| formula | system | theory | remark | result |
|---|---|---|---|---|
| non-crystalline SiCN hydrogenated to 21 at.% H (cell formula Si$_{46}$N$_{32}$C$_{26}$H$_{28}$) | one HCl molecule, static geometry at the minimum-energy site of one simulation cell, centre 2.26 Å from the closest atom of the guest-free glass, closest contact H···C = 1.90 Å | r2SCAN+rVV10 | the glass is a bond-switching model; for the intact gas, which may also react with the glass | net Bader charge on the molecule -0.08 e; intramolecular bond distance 1.343 Å; maximum displacement d$_{max}$ of any glass atom 0.19 Å; deformation energy of the glass 0.14 eV |
| Si-I | substitutional Ta dopant ($\mathrm{Ta_{Si}}$), 1E20 defects/cm3 of charge +1, Ta relaxes away from the ideal site, phonon scattering by carriers not included | PBEsol (partly with r2SCAN force constants) + T-matrix and Boltzmann transport | the same calculation in r2SCAN missed its lab check on dopants that give free carriers; from a small supercell, whose images affect the defect strongly | decrease in the lattice contribution to the thermal conductivity at room temperature 70 %; increase in inverse thermal conductivity at room temperature 17 m K/kW |
| InGaZnO$_4$ in a low-density amorphous state at 5.24 g/cm³ | In atom (bonded to 4 O; 2.18 Å from the defect) at an O vacancy (charge 0; the missing O was bonded to 1 In, 1 Ga and 1 Zn; nearest metals Ga at 1.4 Å, Zn at 1.8 Å, In at 2.2 Å, Zn at 3.0 Å and In at 3.5 Å) | DFT-r2SCAN | not checked against measurements; a learned potential made the glass; with the core hole its sign may differ | initial-state contribution to the In 1s binding energy shift from the average over In atoms in the defect-free film 0.21 eV; initial-state ΔBE(In 1s) vs. the same atom without the defect 0.13 eV |
| As$_2$Se$_3$ in the amorphous state | reaction As-Se + H2O → As-OH + H-Se of one molecule with one As-Se bond, single typical site: bond length 2.43 Å, As under attack with 3 Se neighbors, departing Se with 2 As neighbors and a bond angle of 98° | PBE0-D3(BJ) on r2SCAN+rVV10 geometries | not checked against measurements; a learned potential made the glass | initial-state energy (molecule next to the bond) referenced to the free gas and the bare glass -0.25 eV |